Relaxed structures from a DFT study of Ni on Si's site at the C core of the Frank partial of vacancy type in SiC (P63mc)

They can include metastable forms and reference structures, such as a clean host or a free molecule. Learned potentials proposed many of the starting structures, and made any amorphous part.

The defect in the dipole's cell (C360NiSi359, charge -1, net moment 1 μB), relaxed in r2SCAN:
720
Lattice="15.9459 -19.0004 0.0069 16.0182 19.0004 0.1043 0 0 12.3107" pbc="T T T"
C 15.936 -9.072 0.031
Si 19.473 -8.429 0.049
C 14.197 -6.489 0.049
C 21.252 -8.986 0.052
C 19.48 -6.541 0.071
Si 15.981 -5.928 0.067
Si 21.236 -5.862 0.074
C 16.03 -4.058 0.103
C 21.252 -3.995 0.094
C 10.715 -3.724 0.062
Si 17.793 -3.436 0.109
Si 12.547 -3.339 0.1
C 17.87 -1.563 0.148
Si 21.357 -0.913 0.15
C 8.983 2.877 0.118
Si 10.723 3.747 0.15
Si 21.247 3.989 0.146
C 10.688 5.609 0.114
Si 7.112 5.761 0.066
C 21.274 5.849 0.106
C 16.008 5.929 0.122
Si 12.454 6.375 0.116
Si 17.768 6.571 0.115
C 7.126 7.671 0.062
C 12.468 8.255 0.095
C 17.768 8.462 0.091
Si 10.66 8.686 0.085
Si 15.991 9.078 0.09
C 10.664 10.568 0.064
C 12.684 -1.512 0.182
Si 10.968 -0.87 0.224
Si 16.128 -0.935 0.158
C 16.119 0.93 0.19
Si 14.38 1.549 0.202
Si 19.536 1.551 0.22
C 14.29 3.409 0.158
C 19.49 3.421 0.155
Si 16.028 4.056 0.15
C 11.006 0.918 0.283
C 21.273 0.917 0.302
Si 9.164 1.028 0.369
Ni 6.484 0.3 1.2
C 25.258 0.461 1.347
C 8.004 -3.354 1.401
Si 4.474 -2.279 1.43
C 4.467 -0.389 1.402
Si 0.798 0.323 1.433
C 16.786 -16.751 1.476
C 18.619 -14.192 1.525
C 13.234 -14.039 1.503
Si 15.035 -13.489 1.516
Si 20.409 -13.499 1.549
C 15.043 -11.569 1.544
C 9.731 -11.103 1.519
Si 13.288 -10.825 1.537
C 7.945 -8.395 1.502
Si 11.515 -8.153 1.539
C 6.165 -5.685 1.479
Si 7.972 -5.242 1.46
C 2.631 -2.913 1.452
Si 24.228 -1.103 1.539
C 30.892 -0.306 1.542
Si 27.187 0.53 1.481
C 6.356 2.477 1.506
Si 2.677 2.879 1.478
C 20.399 -11.568 1.575
Si 18.608 -10.989 1.563
C 18.597 -9.088 1.582
C 13.267 -8.933 1.555
C 23.925 -8.739 1.601
Si 16.829 -8.454 1.577
Si 22.118 -8.3 1.596
C 16.844 -6.564 1.603
C 22.118 -6.431 1.61
C 11.523 -6.273 1.556
Si 18.609 -5.933 1.613
Si 13.339 -5.834 1.59
Si 23.866 -5.708 1.601
C 18.645 -4.06 1.641
C 13.398 -3.985 1.634
C 23.844 -3.887 1.598
Si 15.18 -3.418 1.647
Si 20.395 -3.402 1.641
Si 9.813 -3.037 1.6
Si 25.498 -2.975 1.593
C 29.11 -2.933 1.568
C 27.366 2.52 1.564
Si 29.19 3.024 1.578
Si 8.007 3.348 1.627
Si 23.877 3.799 1.578
C 8.043 5.257 1.617
C 23.932 5.644 1.589
Si 25.754 6 1.602
Si 9.774 6.11 1.643
Si 20.413 6.507 1.643
C 9.8 7.993 1.627
Si 7.982 8.382 1.605
C 15.123 8.422 1.634
C 20.417 8.388 1.622
Si 23.994 8.719 1.609
Si 13.329 8.942 1.63
Si 18.655 9.077 1.625
C 13.32 10.842 1.608
C 18.642 10.974 1.607
Si 11.512 11.301 1.602
Si 22.201 11.411 1.603
Si 16.859 11.634 1.605
C 11.497 13.216 1.59
C 16.841 13.551 1.585
Si 13.22 14.089 1.582
Si 18.641 14.177 1.579
Si 14.976 16.756 1.557
C 15.271 -1.553 1.694
C 20.488 -1.542 1.683
Si 13.541 -0.916 1.716
Si 18.728 -0.936 1.692
C 13.551 0.926 1.747
C 18.692 0.928 1.749
Si 16.953 1.562 1.727
C 11.673 3.322 1.699
C 16.893 3.438 1.692
C 22.091 3.358 1.689
Si 13.403 3.989 1.691
Si 18.638 4.055 1.689
C 13.37 5.841 1.66
C 18.639 5.93 1.657
Si 15.122 6.536 1.656
C 9.922 -1.201 1.774
Si 11.805 1.506 1.791
Si 22.166 1.514 1.88
C 8.69 -0.145 2.058
C 7.342 -0.647 2.622
Si 24.478 1.274 2.833
Si 7.194 -2.565 2.906
Si 3.574 0.3 2.912
C 14.041 -16.692 3.008
Si 15.879 -16.099 3.018
Si 12.384 -13.3 3.046
Si 8.848 -7.858 3.041
C 8.836 -5.965 3.02
Si 5.314 -4.952 3.01
C 5.352 -3.019 2.976
C 1.707 -0.324 2.97
C 28.058 -0.27 3.043
C 3.591 2.247 3.008
Si 5.411 2.956 3.013
C 15.915 -14.171 3.051
Si 17.717 -13.553 3.066
C 17.718 -11.631 3.096
C 12.384 -11.387 3.071
Si 15.944 -10.969 3.089
Si 21.262 -10.875 3.124
Si 10.638 -10.574 3.061
C 15.936 -9.072 3.109
C 21.252 -8.986 3.131
C 10.602 -8.685 3.071
Si 14.179 -8.367 3.101
Si 19.472 -8.429 3.127
Si 24.799 -8.037 3.141
C 14.197 -6.489 3.126
C 19.481 -6.541 3.149
C 24.801 -6.165 3.139
Si 15.981 -5.928 3.144
Si 10.661 -5.581 3.094
Si 26.523 -5.266 3.135
C 10.711 -3.718 3.142
Si 22.991 -3.314 3.136
C 26.493 -3.336 3.129
Si 28.16 -2.333 3.102
C 23.154 -1.418 3.11
Si 29.964 0.355 3.077
C 24.697 3.092 3.095
Si 26.545 3.323 3.113
C 5.372 4.921 3.098
C 26.602 5.245 3.137
Si 7.113 5.763 3.143
Si 23.073 6.327 3.14
C 7.126 7.671 3.144
C 23.076 8.199 3.146
C 10.664 10.568 3.144
C 21.304 10.84 3.145
C 15.975 10.98 3.148
Si 14.176 11.553 3.143
Si 19.538 11.586 3.143
C 14.148 13.494 3.124
C 19.528 13.501 3.123
Si 15.931 14.189 3.119
C 15.903 16.116 3.1
Si 17.733 16.752 3.085
Si 21.236 -5.862 3.152
C 16.03 -4.058 3.179
C 21.252 -3.995 3.172
Si 17.793 -3.436 3.186
Si 12.545 -3.34 3.176
C 17.869 -1.562 3.225
Si 16.127 -0.934 3.234
Si 21.357 -0.913 3.227
C 8.983 2.876 3.185
C 14.29 3.409 3.234
C 19.49 3.421 3.232
Si 10.723 3.748 3.223
Si 21.247 3.989 3.224
Si 16.027 4.056 3.227
C 10.688 5.61 3.19
C 21.274 5.849 3.184
C 16.008 5.929 3.199
Si 12.454 6.375 3.194
Si 17.768 6.571 3.192
C 12.468 8.255 3.173
C 17.768 8.462 3.169
Si 10.66 8.686 3.163
Si 21.321 8.953 3.157
Si 15.991 9.078 3.168
C 12.675 -1.512 3.252
Si 10.956 -0.877 3.294
C 11.012 0.911 3.349
C 16.117 0.931 3.265
Si 14.378 1.549 3.275
Si 19.536 1.551 3.297
C 21.273 0.917 3.38
Si 9.189 1.032 3.457
Si 6.32 0.24 4.253
C 4.482 -0.358 4.436
C 25.257 0.461 4.425
Si 7.974 -5.243 4.545
C 8.006 -3.35 4.493
C 2.63 -2.903 4.526
Si 4.463 -2.306 4.497
Si 0.79 0.323 4.509
Si 2.672 2.879 4.547
C 16.783 -16.751 4.553
C 18.617 -14.193 4.604
C 13.234 -14.039 4.58
Si 15.034 -13.489 4.593
Si 20.403 -13.496 4.632
C 15.042 -11.57 4.622
C 9.73 -11.103 4.596
Si 18.606 -10.989 4.643
Si 13.287 -10.825 4.615
C 13.267 -8.933 4.632
C 7.945 -8.395 4.58
Si 11.515 -8.152 4.616
C 11.522 -6.271 4.633
C 6.166 -5.685 4.557
C 29.11 -2.933 4.646
Si 24.227 -1.103 4.617
C 30.889 -0.306 4.622
Si 27.187 0.53 4.559
C 6.341 2.305 4.551
C 27.366 2.519 4.642
Si 14.975 16.755 4.635
C 20.397 -11.568 4.659
C 18.597 -9.088 4.66
C 23.926 -8.74 4.68
Si 16.829 -8.454 4.655
Si 22.119 -8.3 4.674
C 16.844 -6.564 4.68
C 22.118 -6.431 4.688
Si 18.61 -5.934 4.691
Si 13.34 -5.834 4.667
Si 23.867 -5.708 4.679
C 18.646 -4.061 4.718
C 13.398 -3.984 4.71
C 23.843 -3.887 4.676
Si 15.18 -3.418 4.723
Si 20.395 -3.402 4.719
Si 9.816 -3.022 4.685
Si 25.498 -2.975 4.671
Si 29.19 3.024 4.656
Si 8.029 3.311 4.701
Si 23.877 3.798 4.655
C 8.028 5.226 4.694
C 23.932 5.644 4.667
C 13.369 5.84 4.738
C 18.639 5.93 4.735
Si 25.754 6 4.68
Si 9.774 6.099 4.721
Si 15.122 6.535 4.734
Si 20.413 6.507 4.721
C 9.797 7.986 4.704
Si 7.981 8.38 4.683
C 15.123 8.422 4.712
C 20.416 8.388 4.7
Si 23.993 8.719 4.687
Si 13.329 8.942 4.708
Si 18.655 9.077 4.703
C 13.32 10.842 4.686
C 18.642 10.974 4.686
Si 11.512 11.301 4.68
Si 22.202 11.41 4.681
Si 16.859 11.634 4.682
C 11.497 13.216 4.668
C 16.842 13.555 4.663
Si 13.219 14.089 4.66
Si 18.642 14.175 4.655
C 15.27 -1.553 4.768
C 20.488 -1.542 4.76
Si 13.539 -0.917 4.79
Si 18.728 -0.936 4.768
C 13.554 0.925 4.821
C 18.691 0.928 4.825
Si 16.952 1.562 4.803
C 11.673 3.319 4.773
C 16.892 3.438 4.769
C 22.091 3.358 4.767
Si 13.403 3.988 4.768
Si 18.638 4.055 4.766
C 9.943 -1.186 4.869
Si 11.809 1.502 4.866
Si 22.165 1.514 4.958
C 8.76 -0.072 5.113
C 7.284 -0.56 5.638
Si 24.478 1.275 5.911
C 5.349 -3.005 6.05
Si 7.183 -2.513 5.971
C 1.717 -0.324 6.041
Si 3.567 0.306 6.003
C 14.041 -16.692 6.087
Si 15.878 -16.099 6.096
C 15.913 -14.172 6.129
Si 17.715 -13.555 6.144
Si 12.383 -13.3 6.124
C 12.384 -11.386 6.149
Si 10.638 -10.573 6.138
C 10.602 -8.684 6.149
Si 8.848 -7.857 6.12
C 8.837 -5.963 6.099
Si 5.317 -4.948 6.088
C 28.058 -0.27 6.121
C 3.586 2.24 6.084
Si 5.404 2.914 6.101
C 17.716 -11.633 6.174
Si 15.943 -10.969 6.167
Si 21.263 -10.877 6.202
C 15.936 -9.073 6.187
C 21.253 -8.988 6.209
Si 14.179 -8.367 6.178
Si 19.473 -8.43 6.205
Si 24.799 -8.037 6.219
C 14.198 -6.49 6.203
C 19.481 -6.541 6.227
C 24.801 -6.166 6.217
Si 15.982 -5.929 6.222
Si 21.236 -5.862 6.23
Si 10.663 -5.578 6.171
Si 26.523 -5.266 6.213
C 21.252 -3.996 6.249
C 10.713 -3.715 6.219
Si 22.99 -3.314 6.214
C 26.493 -3.336 6.207
Si 28.16 -2.333 6.18
C 23.153 -1.418 6.188
Si 29.963 0.355 6.156
C 24.697 3.092 6.173
Si 26.544 3.323 6.191
C 5.381 4.882 6.16
C 26.601 5.245 6.215
Si 7.115 5.75 6.22
Si 23.073 6.327 6.217
C 7.126 7.661 6.22
C 23.075 8.199 6.224
C 17.768 8.462 6.247
Si 10.659 8.682 6.241
Si 21.321 8.954 6.235
Si 15.991 9.078 6.246
C 10.664 10.565 6.221
C 21.304 10.842 6.223
C 15.975 10.981 6.226
Si 14.176 11.553 6.221
Si 19.539 11.587 6.22
C 14.149 13.495 6.202
C 19.531 13.505 6.2
Si 15.932 14.189 6.198
C 15.905 16.117 6.177
Si 17.733 16.752 6.166
C 16.031 -4.058 6.256
Si 17.793 -3.436 6.263
Si 12.549 -3.339 6.254
C 17.87 -1.563 6.301
C 12.689 -1.513 6.334
Si 16.128 -0.935 6.309
Si 21.356 -0.913 6.305
C 16.118 0.93 6.341
C 8.986 2.866 6.269
C 14.289 3.409 6.311
C 19.49 3.421 6.31
Si 10.728 3.744 6.302
Si 21.246 3.989 6.301
Si 16.027 4.056 6.305
C 10.688 5.605 6.268
C 21.274 5.849 6.262
C 16.008 5.929 6.277
Si 12.455 6.374 6.272
Si 17.768 6.571 6.27
C 12.468 8.254 6.251
Si 10.977 -0.873 6.378
C 11.04 0.916 6.436
Si 14.38 1.549 6.352
Si 19.535 1.551 6.375
C 21.272 0.917 6.458
Si 9.219 1.024 6.541
Si 6.346 0.235 7.371
C 4.49 -0.356 7.512
C 25.257 0.461 7.503
C 16.785 -16.752 7.631
C 6.168 -5.678 7.634
Si 7.974 -5.227 7.617
C 8.003 -3.322 7.559
C 2.632 -2.901 7.605
Si 4.465 -2.304 7.581
Si 0.797 0.323 7.59
Si 27.187 0.53 7.637
C 6.347 2.293 7.635
Si 2.67 2.877 7.633
C 18.618 -14.197 7.68
C 13.233 -14.039 7.658
Si 15.034 -13.49 7.672
Si 20.408 -13.514 7.707
C 15.042 -11.57 7.7
C 20.401 -11.581 7.731
C 9.73 -11.103 7.674
Si 18.608 -10.994 7.719
Si 13.287 -10.825 7.692
C 18.599 -9.092 7.737
C 13.268 -8.933 7.71
Si 16.83 -8.455 7.732
C 7.945 -8.395 7.657
Si 11.516 -8.152 7.693
C 11.525 -6.272 7.709
Si 13.341 -5.835 7.744
Si 25.498 -2.975 7.748
C 29.111 -2.932 7.724
Si 24.227 -1.103 7.695
C 30.895 -0.306 7.698
C 27.366 2.519 7.72
Si 29.19 3.024 7.734
Si 23.877 3.798 7.733
C 23.932 5.644 7.744
C 11.498 13.216 7.745
C 16.844 13.556 7.74
Si 13.22 14.089 7.737
Si 18.643 14.176 7.735
Si 14.977 16.756 7.714
C 23.926 -8.743 7.756
Si 22.119 -8.3 7.752
C 16.845 -6.565 7.758
C 22.119 -6.431 7.766
Si 18.61 -5.934 7.768
Si 23.867 -5.708 7.756
C 18.645 -4.061 7.796
C 13.402 -3.986 7.787
C 23.843 -3.887 7.753
Si 15.183 -3.418 7.8
Si 20.395 -3.402 7.796
Si 9.819 -3.018 7.761
C 15.279 -1.554 7.846
C 20.488 -1.542 7.838
Si 18.727 -0.936 7.846
Si 8.034 3.307 7.785
C 16.892 3.438 7.847
C 22.091 3.358 7.845
Si 13.405 3.989 7.847
Si 18.638 4.055 7.844
C 8.028 5.221 7.772
C 13.37 5.841 7.815
C 18.639 5.93 7.813
Si 25.754 6 7.758
Si 9.774 6.097 7.799
Si 15.123 6.536 7.812
Si 20.413 6.507 7.799
C 9.796 7.983 7.782
Si 7.981 8.377 7.761
C 15.123 8.422 7.789
C 20.416 8.388 7.778
Si 23.993 8.719 7.764
Si 13.328 8.941 7.786
Si 18.655 9.078 7.781
C 13.32 10.842 7.763
C 18.642 10.975 7.763
Si 11.512 11.3 7.757
Si 22.203 11.414 7.759
Si 16.86 11.635 7.76
C 9.956 -1.185 7.947
Si 13.551 -0.917 7.869
C 13.566 0.925 7.902
C 18.69 0.928 7.903
Si 11.825 1.506 7.949
Si 16.951 1.561 7.882
C 11.676 3.321 7.854
Si 22.165 1.514 8.036
C 8.767 -0.081 8.187
C 7.296 -0.565 8.729
Si 24.478 1.275 8.989
C 5.354 -3.002 9.13
Si 7.191 -2.507 9.063
C 1.726 -0.324 9.12
Si 3.579 0.306 9.096
C 14.043 -16.692 9.164
Si 15.881 -16.1 9.177
C 15.914 -14.172 9.206
Si 17.716 -13.556 9.223
Si 12.383 -13.3 9.202
C 12.384 -11.387 9.227
Si 15.944 -10.97 9.244
Si 10.638 -10.573 9.216
C 10.603 -8.684 9.225
Si 8.849 -7.857 9.194
C 8.839 -5.964 9.17
Si 10.665 -5.58 9.246
Si 5.319 -4.944 9.168
C 28.06 -0.27 9.198
Si 29.966 0.355 9.234
C 3.591 2.239 9.165
Si 5.409 2.909 9.195
C 5.382 4.88 9.238
Si 17.737 16.752 9.249
C 17.716 -11.634 9.25
Si 21.263 -10.877 9.276
C 15.936 -9.073 9.264
C 21.253 -8.988 9.284
Si 14.179 -8.367 9.256
Si 19.473 -8.43 9.282
Si 24.799 -8.037 9.296
C 14.198 -6.489 9.281
C 19.481 -6.541 9.304
C 24.801 -6.166 9.294
Si 15.982 -5.929 9.3
Si 21.236 -5.862 9.307
Si 26.523 -5.266 9.29
C 16.031 -4.058 9.335
C 21.252 -3.996 9.327
C 10.72 -3.719 9.291
Si 17.793 -3.436 9.341
Si 12.553 -3.341 9.33
Si 22.99 -3.314 9.292
C 26.493 -3.336 9.284
Si 28.161 -2.332 9.258
C 23.153 -1.418 9.266
C 24.697 3.092 9.251
Si 26.544 3.323 9.269
C 26.601 5.245 9.292
C 10.687 5.605 9.346
Si 7.115 5.75 9.3
C 21.274 5.848 9.339
Si 23.073 6.327 9.295
Si 12.455 6.374 9.35
Si 17.768 6.571 9.348
C 7.126 7.661 9.297
C 23.075 8.199 9.301
C 12.468 8.254 9.328
C 17.768 8.463 9.324
Si 10.659 8.682 9.319
Si 21.321 8.955 9.312
Si 15.991 9.079 9.324
C 10.664 10.565 9.298
C 21.305 10.843 9.3
C 15.975 10.982 9.303
Si 14.176 11.554 9.298
Si 19.54 11.588 9.298
C 14.15 13.495 9.279
C 19.532 13.507 9.278
Si 15.933 14.19 9.276
C 15.907 16.118 9.256
C 17.87 -1.563 9.381
C 12.702 -1.516 9.408
Si 16.129 -0.935 9.39
Si 21.356 -0.913 9.383
C 16.119 0.93 9.423
Si 14.381 1.549 9.435
C 8.987 2.864 9.351
C 14.29 3.409 9.391
C 19.49 3.421 9.387
Si 10.729 3.745 9.382
Si 21.246 3.989 9.379
Si 16.027 4.056 9.383
C 16.008 5.929 9.355
Si 10.994 -0.875 9.453
C 11.047 0.915 9.512
C 21.272 0.916 9.535
Si 19.535 1.551 9.453
Si 9.229 1.021 9.615
Si 6.354 0.229 10.515
C 8.016 -3.353 10.633
C 4.503 -0.356 10.604
C 25.258 0.461 10.58
C 16.789 -16.752 10.71
C 13.234 -14.039 10.736
Si 15.034 -13.49 10.749
C 7.946 -8.394 10.733
C 6.169 -5.68 10.712
Si 7.979 -5.237 10.691
C 2.635 -2.9 10.684
Si 4.473 -2.302 10.667
Si 0.803 0.323 10.673
Si 27.187 0.53 10.714
C 6.352 2.303 10.729
Si 2.679 2.875 10.721
C 18.619 -14.196 10.757
Si 20.406 -13.501 10.783
C 15.042 -11.57 10.777
C 20.397 -11.57 10.802
C 9.731 -11.103 10.751
Si 18.607 -10.99 10.795
Si 13.287 -10.825 10.77
C 18.597 -9.089 10.814
C 13.268 -8.933 10.787
C 23.926 -8.74 10.833
Si 16.829 -8.454 10.81
Si 22.119 -8.3 10.829
Si 11.516 -8.153 10.771
C 16.844 -6.564 10.836
C 22.118 -6.431 10.843
C 11.523 -6.273 10.787
Si 18.609 -5.934 10.846
Si 13.34 -5.834 10.822
Si 23.866 -5.708 10.834
C 23.843 -3.887 10.831
Si 9.826 -3.033 10.833
Si 25.498 -2.975 10.826
C 29.112 -2.932 10.801
Si 24.227 -1.103 10.772
C 30.896 -0.306 10.776
C 27.366 2.52 10.798
Si 29.191 3.024 10.812
Si 23.877 3.799 10.811
C 23.932 5.644 10.822
Si 25.754 6.001 10.835
Si 7.981 8.38 10.838
Si 23.994 8.72 10.841
C 13.32 10.842 10.841
C 18.643 10.975 10.84
Si 11.512 11.301 10.834
Si 22.203 11.414 10.836
Si 16.86 11.635 10.838
C 11.498 13.216 10.822
C 16.845 13.556 10.818
Si 13.22 14.09 10.815
Si 18.645 14.178 10.814
Si 14.978 16.756 10.793
C 18.645 -4.061 10.874
C 13.4 -3.985 10.868
Si 15.181 -3.418 10.88
Si 20.395 -3.402 10.874
C 15.275 -1.553 10.928
C 20.488 -1.542 10.916
Si 18.728 -0.936 10.925
Si 8.029 3.312 10.867
C 11.675 3.321 10.934
C 16.892 3.438 10.926
C 22.091 3.358 10.922
Si 13.404 3.989 10.926
Si 18.638 4.055 10.922
C 8.028 5.227 10.85
C 13.37 5.841 10.893
C 18.639 5.93 10.89
Si 9.773 6.099 10.878
Si 15.123 6.536 10.889
Si 20.413 6.507 10.876
C 9.797 7.985 10.86
C 15.123 8.422 10.867
C 20.417 8.388 10.855
Si 13.329 8.942 10.863
Si 18.655 9.078 10.859
C 9.985 -1.203 11.008
Si 13.545 -0.917 10.952
C 13.558 0.925 10.985
C 18.691 0.928 10.982
Si 11.814 1.505 11.035
Si 16.953 1.562 10.961
Si 22.165 1.514 11.113
C 8.786 -0.15 11.251
C 7.387 -0.672 11.719
Si 7.193 -2.509 12.12
Si 24.478 1.274 12.066
C 14.043 -16.692 12.241
Si 5.319 -4.94 12.244
C 5.356 -3.005 12.207
C 1.727 -0.323 12.2
Si 3.616 0.303 12.206
C 3.602 2.245 12.25
Si 15.881 -16.099 12.253
C 15.915 -14.171 12.284
Si 17.718 -13.554 12.3
Si 12.384 -13.3 12.279
C 17.718 -11.631 12.327
C 12.384 -11.387 12.304
Si 15.944 -10.969 12.321
Si 10.638 -10.573 12.294
C 10.603 -8.685 12.303
Si 14.179 -8.367 12.334
Si 8.848 -7.859 12.273
C 8.838 -5.967 12.251
Si 10.663 -5.584 12.326
Si 28.161 -2.332 12.335
C 23.154 -1.418 12.343
C 28.059 -0.27 12.275
Si 29.966 0.355 12.311
Si 5.424 2.931 12.299
C 24.697 3.092 12.328
Si 26.544 3.323 12.346
C 5.373 4.915 12.304
C 15.906 16.118 12.333
Si 17.74 16.754 12.33
Si 21.262 -10.875 12.353
Si 24.799 -8.037 12.374
C 24.801 -6.165 12.372
Si 26.523 -5.266 12.368
Si 22.991 -3.314 12.369
C 26.493 -3.336 12.362
C 26.602 5.245 12.37
Si 23.073 6.327 12.372
C 23.076 8.2 12.379
Si 21.321 8.954 12.389
C 21.304 10.841 12.377
C 15.975 10.98 12.38
Si 14.176 11.554 12.376
Si 19.54 11.589 12.376
C 14.149 13.495 12.357
C 19.532 13.505 12.355
Si 15.933 14.19 12.354
